First-principles data

According to r2SCAN, ZrTiCo2 in P4/mmm has an abs. cross section per particle volume (small sphere in water, 400–700 nm) of 9.4 μm²/μm³ and an abs. cross section per particle volume (small sphere in water, 700–1350 nm) of 6.5 μm²/μm³. At the r2SCAN level, TiTaNi4 in P4/mmm shows an abs. cross section per particle volume (small sphere in water, 400–700 nm) of 6.0 μm²/μm³ and an abs. cross section per particle volume (small sphere in water, 700–1350 nm) of 5.1 μm²/μm³. According to r2SCAN, YNi₂Ga in Pmma has an abs. cross section per particle volume (small sphere in water, 400–700 nm) of 19 μm²/μm³ and an abs. cross section per particle volume (small sphere in water, 700–1350 nm) of 4.6 μm²/μm³. According to r2SCAN, Ti₄Co₅Ni in P4/mmm has an abs. cross section per particle volume (small sphere in water, 400–700 nm) of 8.1 μm²/μm³ and an abs. cross section per particle volume (small sphere in water, 700–1350 nm) of 4.7 μm²/μm³. At the r2SCAN level, CaSc in P4/nmm shows an abs. cross section per particle volume (small sphere in water, 400–700 nm) of 43 μm²/μm³ and an abs. cross section per particle volume (small sphere in water, 700–1350 nm) of 5.7 μm²/μm³. At the r2SCAN+rVV10 level, LaPtSb in P6₃mc shows an abs. cross section per particle volume (small sphere in water, 400–700 nm) of 14 μm²/μm³ and an abs. cross section per particle volume (small sphere in water, 700–1350 nm) of 3.4 μm²/μm³. According to r2SCAN, HfNbAl₆ in P4/mmm has an abs. cross section per particle volume (small sphere in water, 400–700 nm) of 7.6 μm²/μm³ and an abs. cross section per particle volume (small sphere in water, 700–1350 nm) of 3.6 μm²/μm³. According to r2SCAN, CoPdAs in P4/nmm has an abs. cross section per particle volume (small sphere in water, 400–700 nm) of 15 μm²/μm³ and an abs. cross section per particle volume (small sphere in water, 700–1350 nm) of 4.8 μm²/μm³. At the r2SCAN level, La₂CuAgAs₂O₂ in P-4m2 shows an abs. cross section per particle volume (small sphere in water, 400–700 nm) of 4.9 μm²/μm³ and an abs. cross section per particle volume (small sphere in water, 700–1350 nm) of 15 μm²/μm³. According to r2SCAN, Sr₃Pd₄Si₂ in C2/m has an abs. cross section per particle volume (small sphere in water, 400–700 nm) of 32 μm²/μm³ and an abs. cross section per particle volume (small sphere in water, 700–1350 nm) of 3.9 μm²/μm³. According to r2SCAN, La₂Rh₃IrGa₄ in P-4m2 has an abs. cross section per particle volume (small sphere in water, 400–700 nm) of 16 μm²/μm³ and an abs. cross section per particle volume (small sphere in water, 700–1350 nm) of 5.1 μm²/μm³. According to r2SCAN, SrPdIn5 in P4/mmm has an abs. cross section per particle volume (small sphere in water, 400–700 nm) of 14 μm²/μm³ and an abs. cross section per particle volume (small sphere in water, 700–1350 nm) of 3.1 μm²/μm³. At the r2SCAN level, Ni₆Cu₅Sb in P2/m shows an abs. cross section per particle volume (small sphere in water, 400–700 nm) of 20 μm²/μm³ and an abs. cross section per particle volume (small sphere in water, 700–1350 nm) of 4.6 μm²/μm³. According to r2SCAN, MgZr₂Au₆ in C2/m has an abs. cross section per particle volume (small sphere in water, 400–700 nm) of 14 μm²/μm³ and an abs. cross section per particle volume (small sphere in water, 700–1350 nm) of 6.0 μm²/μm³. At the r2SCAN level, La4Zn2Ga in R-3m shows an abs. cross section per particle volume (small sphere in water, 400–700 nm) of 18 μm²/μm³ and an abs. cross section per particle volume (small sphere in water, 700–1350 nm) of 5.1 μm²/μm³. At the r2SCAN level, La₂Mg₃Ni₂Al in Cm shows an abs. cross section per particle volume (small sphere in water, 400–700 nm) of 16 μm²/μm³ and an abs. cross section per particle volume (small sphere in water, 700–1350 nm) of 5.1 μm²/μm³. According to r2SCAN, Ca3Ag3AsP2 in P-62m has an abs. cross section per particle volume (small sphere in water, 400–700 nm) of 6.0 μm²/μm³ and an abs. cross section per particle volume (small sphere in water, 700–1350 nm) of 1.6 μm²/μm³. At the r2SCAN level, Hf₃NbSn₂C₂ in P3m1 shows an abs. cross section per particle volume (small sphere in water, 400–700 nm) of 14 μm²/μm³ and an abs. cross section per particle volume (small sphere in water, 700–1350 nm) of 6.4 μm²/μm³. According to r2SCAN, DyNiGa2 in Cmcm has an abs. cross section per particle volume (small sphere in water, 400–700 nm) of 17 μm²/μm³ and an abs. cross section per particle volume (small sphere in water, 700–1350 nm) of 4.9 μm²/μm³. At the r2SCAN level, CaY₂Rh₃ in P4/mmm shows an abs. cross section per particle volume (small sphere in water, 400–700 nm) of 27 μm²/μm³ and an abs. cross section per particle volume (small sphere in water, 700–1350 nm) of 5.9 μm²/μm³. At the r2SCAN level, Mg₇Pd₂Ag in P3m1 shows an abs. cross section per particle volume (small sphere in water, 400–700 nm) of 24 μm²/μm³ and an abs. cross section per particle volume (small sphere in water, 700–1350 nm) of 1.6 μm²/μm³. At the r2SCAN level, La₄Y₃In₄ in Immm shows an abs. cross section per particle volume (small sphere in water, 400–700 nm) of 20 μm²/μm³ and an abs. cross section per particle volume (small sphere in water, 700–1350 nm) of 5.1 μm²/μm³. According to r2SCAN, CaAu₈In₂ in C2/m has an abs. cross section per particle volume (small sphere in water, 400–700 nm) of 18 μm²/μm³ and an abs. cross section per particle volume (small sphere in water, 700–1350 nm) of 2.5 μm²/μm³. At the r2SCAN level, Zr₂MoSi₂ in P4/mbm shows an abs. cross section per particle volume (small sphere in water, 400–700 nm) of 12 μm²/μm³ and an abs. cross section per particle volume (small sphere in water, 700–1350 nm) of 4.2 μm²/μm³.